{"compound": "Al + Si system (two neutral atoms in free space)", "system": "unrestricted formalism, lowest electronic state obtained", "method": "scalar-relativistic r2SCAN", "remark": "spin-contaminated, so the true ground state's may differ", "number of spin-up minus spin-down electrons with the atoms 0.35 Å apart": 1, "number of spin-up minus spin-down electrons with the atoms 0.4 Å apart": 1}
{"compound": "formation of Mo(HCl)NCl2* from Mo(NH)Cl3* on the Mo/N-terminated (001) surface of β-Mo2N", "method": "optB88-vdW//rev-vdW-DF2", "remark": "this method puts whole depositions too far uphill; the program warned about an electronic state; a bond is so stretched that an adsorbate may be little more than its pieces", "reaction energy at infinite separation of the adsorbed species [eV]": 2.07}
{"compound": "amorphous InGaZnO4 with a low mass density of 4.75 g cm⁻³", "system": "Zn atom (bonded to 4 O; 3.39 Å from the defect) at an O vacancy holding one H (charge +1; as H on metal; the missing O was bonded to 3 In; nearest metals In at 1.9 Å, In at 2.1 Å, In at 2.1 Å, Zn at 3.2 Å and Zn at 3.4 Å)", "method": "DFT (r2SCAN)", "remark": "not checked against measurements; a learned potential made the glass; without the cell's charged background, about 0.2 eV higher per unit of positive charge; with the core hole its sign may differ", "ΔEB(Zn 1s, initial state) with respect to the pristine-film Zn average [eV]": -0.03, "initial-state Zn 1s core-level binding energy shift relative to the same atom in the defect-free structure [eV]": 0.07}
{"compound": "amorphous Al2SiO5", "system": "reaction Si-O + NH3 → Si-NH2 + H-O of one molecule with one Si-O bond, at the bond with the lowest transition state found", "method": "rev-vdW-DF2 on r2SCAN+rVV10 geometries", "remark": "barely checked against measurements; a learned potential made the glass; probably about 0.2 eV too low, to judge by coupled cluster on molecules; the search is unsure in glasses with a metal; the attacked bond doesn't fully break; includes the molecule's move from another atom, where it may react more easily", "activation barrier ΔE‡ referenced to the molecule's most stable precursor state at the bond [eV]": 1.41}
{"compound": "aluminum nitride (AlN)", "system": "Ag_Al, q = -2, defect density 1×10²⁰ cm⁻³, RTA at 300 K, without phonon-carrier scattering", "method": "PBEsol (partly with r2SCAN force constants) + T-matrix and Boltzmann transport", "remark": "the same calculation in r2SCAN missed its lab check on dopants that give free carriers; the defect's scattering is probably a little low; from a small supercell, whose images affect the defect strongly", "phonon frequency f_50 at 50% of the accumulated κph [THz]": 5.5, "MFP below which phonons contribute 50% of the lattice thermal conductivity [nm]": 77}
{"compound": "Si2N2O (amorphous)", "system": "reaction Si-N + H2O → Si-OH + H-N of one molecule with one Si-N bond, one scissile bond of 1.79 Å selected for a low-lying transition state, with 4 N around the target Si and 3 Si around the leaving N, whose other bonds are at 93° and 156° to it", "method": "r2SCAN+rVV10", "remark": "this method missed its lab check on reaction energies; a learned potential made the glass", "ΔrE relative to the infinitely separated molecule and glass, negative if exoergic [eV]": -1.20}
{"compound": "corundum (alumina)", "system": "Ge_Al–V_Al pair, charge -1, spin 1/2, about C1 symmetry, nucleus: O with 3 Al at 1.87 to 1.99 Å, with the most spin", "method": "hybrid DFT (HSE06)", "PAW-sphere p spin population of the atom [electrons]": 0.656}
{"compound": "Y- and Nb-codoped o-ZrO2 (Pca2₁), Y at 6.25% and Nb at 6.25% of the cation sublattice", "system": "no applied stress, one SQS realization with cell contents Zr28Y2Nb2O64", "method": "r2SCAN+rVV10", "effective coordination number around Y": 6.8, "mean bond distance of Y to its bonded neighbours [Å]": 2.262, "effective coordination number around Zr": 6.7, "mean bond distance of Zr to its bonded neighbours [Å]": 2.146, "effective coordination number around Nb": 6.4, "mean bond distance of Nb to its bonded neighbours [Å]": 2.042}
{"compound": "amorphous InZnO_x (In/Zn = 1/1)", "system": "In atom (neighbours O at 2.05, 2.07, 2.11 and 2.20 Å; H at 2.07 Å; nearest metal Zn at 3.05 Å; 2.07 Å from the defect) at interstitial H (charge 0; as H on metal; nearest metals Zn at 1.7 Å, In at 2.1 Å, In at 2.4 Å, In at 3.0 Å and In at 3.3 Å)", "method": "HSE06 on r2SCAN geometries", "remark": "a learned potential made the glass; the structure isn't a minimum in HSE06; this method's Ga and In couplings were 30 to 70% too small in two measured radicals; the isotropic part lacks core polarization; this form is never the stable one in HSE06", "a_iso(¹¹⁵In) [MHz]": -192, "principal value of A(¹¹⁵In) with the smallest magnitude [MHz]": -170, "middle eigenvalue of the In-115 hyperfine matrix (ordered by magnitude) [MHz]": -201, "principal hyperfine parameter Aii of ¹¹⁵In (largest in magnitude) [MHz]": -204}
{"compound": "Pt adatom on Pd(111)", "method": "DFT-PBEsol", "remark": "the same calculation in r2SCAN+rVV10 missed its lab check on barriers", "lowest-barrier direction's hop activation energy [eV]": 0.175}
{"compound": "bare C54-phase TiSi2(001)", "system": "reaction Ru(tmm)(CO)3 → Ru(tmm)(CO)2* + CO* (Ru(tmm)(CO)3 = tricarbonyl(trimethylenemethane)ruthenium) at a full inhibitor layer of acetic acid (bound by AcOH → C2H3O2* + H*; 3.2 per nm²), less one molecule per cell,, 1.57 nm² supercell, gas pressure 10 Pa", "method": "transition-state theory on r2SCAN+rVV10", "remark": "not checked against measurements; a spectator ligand has slipped on or left its metal; from a constrained structure, not a true saddle; the product can fall back, so it assumes a further step that takes 1 s; the slab has a lower form; with estimated vibrations", "log₁₀ of the net reaction rate per surface site (s⁻¹) at 150 °C, side reactions ignored": -10.9, "log₁₀ of the net reaction rate per surface site (s⁻¹) at 250 °C, side reactions ignored": -11.7, "log₁₀ of the net reaction rate per surface site (s⁻¹) at 350 °C, side reactions ignored": -12.3}
{"compound": "β-phase Si3N4 (0001) surface functionalized with NH2 at 6.0 groups/nm² and NH at 6.0 groups/nm²", "system": "etch step (*N)ZrF3 + HF(g) → *NH + ZrF4(g) (HF breaking the last Zr-N back bond; once the site has reacted with 2 HF; Zr in place of the reacting Si atom; the site also has a dative bond to *NH2), supercell cross-section 1.50 nm²", "method": "r2SCAN+rVV10", "remark": "a lower adsorbed state, with the proton already passed, may exist", "ΔE_ZPE, adsorbed reactant to TS [eV]": -0.01, "ZPE(adsorbed reactant state) − ZPE(separated reactants) [eV]": 0.04}
{"compound": "surface step AlH2(N(CH3)3)* → AlH(N(CH3)3)* + H* on the Al/Ir-terminated IrAl(110) surface", "method": "harmonic transition-state theory on RPBE//rev-vdW-DF2", "remark": "a bond is so stretched that an adsorbate may be little more than its pieces", "log10 of the forward rate constant in s⁻¹ at 200 °C": 11.4, "log10 of the forward rate constant in s⁻¹ at 300 °C": 11.7, "log10 of the forward rate constant in s⁻¹ at 400 °C": 11.9, "log10 of the reverse rate constant in s⁻¹ at 300 °C, per site at unit coverages": 9.6}
{"compound": "L12 LaPd3", "space_group": "Pm-3m", "system": "r2SCAN structure", "method": "hybrid DFT (HSE06)", "Fermi velocity averaged over the Fermi surface [×10⁵ m/s]": 9.28}
{"compound": "O/TiN(111) (1 ML in bulk-continuation N sites, 1/3 of the O present as OH)", "system": "surface O atom (bonded to 3 Ti, and to Ti of the adsorbate; 0.1 Å above the adsorbate-free surface's top heavy atom) beside intact adsorbed TiCl4, coverage 1.08 × 10¹⁴ cm⁻²", "method": "r2SCAN+rVV10", "remark": "an idealized termination", "shortest O–Ti bond [Å]": 2.14, "length of the longest oxygen–titanium bond [Å]": 2.16, "O–Ti bond length to the adsorbate [Å]": 1.90}
{"compound": "B-Ta2O5", "space_group": "C2/c", "system": "Bi on Ta's site", "method": "DD-RSH-CAM", "remark": "the carriers may be the host's own; a charge may not be stable", "q_max (stable charge states) [e]": 2}
{"compound": "the gas-phase dissociation TaO(NH2)3 → TaO(NH2)2 + NH2", "method": "B2GP-PLYP-D3(BJ)//ωB97X-D3(BJ)", "remark": "not checked against measurements", "bond strength (BDE, 0 K) [eV]": 4.48}
{"compound": "CH3CH2CH2(a) → CH3CH2CH(a) + H(a) on the Al-terminated (110) face of Al3Ta", "method": "harmonic transition-state theory on r2SCAN+rVV10//rev-vdW-DF2", "remark": "the same calculation in rev-vdW-DF2 missed its lab check on barriers", "log10 of the forward rate constant in s⁻¹ at 200 °C": -2.0, "log10 of the forward rate constant in s⁻¹ at 300 °C": 0.6, "log10 of the forward rate constant in s⁻¹ at 400 °C": 2.4, "log10 of the reverse rate constant in s⁻¹ at 300 °C, per site at unit coverages": 5.4}
{"compound": "gaseous ZrCl2(StBu)", "system": "name: (tert-butanethiolato)dichlorozirconium", "method": "ωB97M-V//ωB97X-D3(BJ)", "remark": "not checked against measurements", "adiabatic IE [eV]": 6.63}
{"compound": "Σ = 13 (510)[001] symmetrical tilt grain boundary decorated with oxygen in face-centred cubic Cu", "system": "solute concentration per unit boundary area: 1.02 nm⁻²", "method": "DFT-PBEsol", "remark": "the same calculation in r2SCAN missed its lab check", "most negative segregation energy among the sites, from the most stable site in bulk Cu (negative = attractive) [eV]": -1.32}
{"compound": "substrate-free HfO2 film 6 cation layers thick, cut parallel to the (100) plane of the antipolar Pbca crystal", "system": "reference cell for hkl: 10.0 × 5.2 × 5.0 Å, O → NH substitutions per face: 2 per 26 Å²", "method": "r2SCAN+rVV10", "remark": "not checked against measurements", "mean cation–NH2 bond distance for 2-fold coordinated NH2 at the surface [Å]": 2.26, "average q_Bader of surface NH2 bound to 2 cations [e]": -0.61, "mean d(M–O_2c) at the surface [Å]": 1.99, "⟨q_Bader⟩ of surface O_2c [e]": -1.28, "mean d(M–O_4c) at the surface [Å]": 2.20, "⟨q_Bader⟩ of surface O_4c [e]": -1.37}
{"compound": "amorphous mixed oxide of indium, gallium and zinc in the atomic proportions 3:1:2", "system": "O atom (bonded to 1 In and 2 Zn; 3.49 Å from the defect) at an O vacancy holding one H (charge +1; as H on metal; the missing O was bonded to 3 In and 1 Ga; nearest metals In at 2.0 Å, In at 2.2 Å, In at 2.3 Å, Ga at 2.8 Å and Zn at 3.2 Å)", "method": "DFT (r2SCAN)", "remark": "not checked against measurements; a learned potential made the glass; without the cell's charged background, about 0.2 eV higher per unit of positive charge; with the core hole its sign may differ", "ΔEB(O 1s, initial state) with respect to the pristine-film O average [eV]": -0.37, "initial-state O 1s core-level binding energy shift relative to the same atom in the defect-free structure [eV]": -0.05}
{"compound": "freestanding MoS2 monolayer with adsorbed AsH3", "system": "adsorbed without dissociation, 0.72/nm²", "method": "r2SCAN+rVV10", "remark": "not checked against measurements", "adsorption energy (negative if bound) [eV]": -0.19}
{"compound": "bare, unpassivated NiSi(010) (space group No. 62, Pnma setting, b shortest)", "system": "intact adsorbed benzene, coverage 0.89 × 10¹⁴ cm⁻²", "method": "r2SCAN on r2SCAN+rVV10 geometries", "remark": "the thin slab distorts; the surface is metastable, as it has a lower form", "work function of the adsorbate-covered surface [eV]": 3.86}